Task: estimate the PET-OMat-S (machine-learned potential) result for ZnMnS2 in Cm, no. 8 (biaxially strained by +0.75% in the (010) plane).
Answer: strain energy per atom 0.767 meV atom⁻¹ and average of the two in-plane principal stresses (tension taken as positive) 0.786 GPa

Task: estimate the MACE-MPA-0 (machine-learned potential) result for beta′-ZnAg (remark: without LO-TO splitting).
Answer: highest phonon wavenumber at q = 0 (without LO–TO splitting) 141 cm^-1